First-principles data

[r2SCAN+rVV10] CrS2 [P-3m1]: density = 3.73 g/cm³, energy above competing phases = 120 meV/atom, cohesive energy = 4.06 eV/atom, states at Fermi level = 0.52 per eV per atom
[r2SCAN] CuGeSiP3 [Cm, No. 8]: bulk modulus = 98 GPa
[r2SCAN] Mn2V3O8(10-12) surface [P6_3mc, No. 186]: surface energy = 0.92 J/m2
[r2SCAN] Y5Al3C4(310) surface [P4/mbm, No. 127]: surface energy = 1.57 J/m2